Q: What does r²SCAN give for orthorhombic YB [Cmcm, orthorhombic]?
A: The a-axis length is 3.567 Å, the cell length b is 12.97 Å, the lattice parameter c is 3.192 Å, the crystal density is 4.483 g/cm^3, the ⟨d_NN⟩ is 2.158 Å and the shortest interatomic distance d_min is 1.702 Å.

Q: What does r²SCAN give for NiBiAsO5 [P-1]?
A: The a-axis length is 5.235 Å, the cell length b is 6.716 Å and the lattice parameter c is 6.837 Å.

Q: What does rVV10 give for the Te_S defect (site 6 of 8) in monoclinic AsS2 [P21, monoclinic] (3.12% Te)?
A: The a-axis length is 7.243 Å, the cell length b is 10.19 Å, the lattice parameter c is 7.932 Å, the ⟨d⟩ from the doped site to its 2 NNs is 2.666 Å and the volume change per atom is 1.385 %.

Q: What does r²SCAN give for tetragonal V4MoPt5 [P4/mmm, tetragonal]?
A: The a-axis length is 2.688 Å, the lattice parameter c is 19.69 Å, the crystal density is 14.88 g/cm^3, the ⟨d_NN⟩ is 2.688 Å and the shortest interatomic distance d_min is 2.688 Å.

Experiment gives LaBSiO5 (P31) a = 6.874, c = 6.717 Å.
Task: estimate the r²SCAN result for stillwellite-type LaBSiO5 [P31, trigonal].
Answer: a-axis length 6.846 Å and lattice parameter c 6.801 Å

Task: estimate the r²SCAN result for the Sb_Zn defect (site 4 of 5) in trigonal CdZn5Te6 [P3m1, trigonal] (1 in 15).
Answer: a-axis length 4.395 Å, lattice parameter c 21.82 Å, ⟨d⟩ from the doped site to its 4 NNs 3.040 Å and volume change per atom 2.700 %

Task: estimate the GGA-PBEsol result for the Pb_Mg defect in triclinic Ba5Mg4Au4 [P-1, triclinic] (1 in 8).
Answer: a-axis length 4.717 Å, cell length b 9.266 Å, lattice parameter c 9.417 Å, ⟨d⟩ from the doped site to its 8 NNs 3.143 Å and volume change per atom 0.738 %

Q: What does r²SCAN give for monoclinic ordered In0.4Ga0.6As0.6Sb0.4 [Cm, monoclinic]?
A: The a-axis length is 14.16 Å, the cell length b is 4.258 Å, the lattice parameter c is 10.43 Å, the crystal density is 5.509 g/cm^3, the ⟨d_NN⟩ is 2.542 Å and the cell angle beta (conventional cell) is 119.5 °.

Task: estimate the r²SCAN result for the Cd_Al defect (site 4 of 5) in monoclinic GaAl5P3Sb3 [Pm, monoclinic] (1 in 20).
Answer: a-axis length 5.840 Å, cell length b 4.091 Å, lattice parameter c 12.39 Å, ⟨d⟩ from the doped site to its 4 NNs 2.657 Å and volume change per atom 0.597 %

Q: What does r²SCAN give for tetragonal Zr3Pd5 [P4/mmm, tetragonal]?
A: The a-axis length is 3.461 Å, the lattice parameter c is 11.73 Å, the crystal density is 9.526 g/cm^3, the ⟨d_NN⟩ is 2.797 Å and the average nearest-neighbor distance around Zr (CN = 14) is 3.044 Å.

Task: estimate the HSE result for the Sn_Si defect in monoclinic HfSi2O6 [C2/c, monoclinic] (12.5% Sn).
Answer: a-axis length 9.950 Å, cell length b 9.207 Å, lattice parameter c 5.479 Å, ⟨d⟩ from the doped site to its 4 NNs 1.913 Å and volume change per atom 3.150 %

Q: What does r²SCAN give for tetragonal Ta8Co [I4/mmm, tetragonal]?
A: The a-axis length is 9.632 Å, the lattice parameter c is 3.319 Å, the crystal density is 16.25 g/cm^3, the ⟨d_NN⟩ is 2.775 Å and the average nearest-neighbor distance around Ta (CN = 14) is 3.004 Å.

Task: estimate the r²SCAN result for the Au_Co defect (9-fold site) in trigonal ZrCoZn [P31m, trigonal] (1 in 9) (remark: doubtful).
Answer: a-axis length 7.024 Å, lattice parameter c 3.311 Å, ⟨d⟩ from the doped site to its 9 NNs 2.788 Å and volume change per atom 3.621 %

Q: What does GGA-PBEsol give for tetragonal Co2Pt4AuCu [P4mm, tetragonal]?
A: The a-axis length is 2.716 Å and the lattice parameter c is 14.97 Å.

Task: estimate the r²SCAN result for triclinic ordered ZnSnAsP0.5Sb0.5 [P1, triclinic].
Answer: a-axis length 5.937 Å, cell length b 5.926 Å, lattice parameter c 7.243 Å, crystal density 5.354 g/cm^3, ⟨d_NN⟩ 2.471 Å and average nearest-neighbor distance around As (CN = 4) 2.562 Å

Q: What does r²SCAN give for rhombohedral NiCu3 [R-3m, rhombohedral]?
A: The a-axis length is 5.011 Å, the lattice parameter c is 6.141 Å, the crystal density is 9.300 g/cm^3, the ⟨d_NN⟩ is 2.506 Å and the average nearest-neighbor distance around Ni (CN = 12) is 2.506 Å.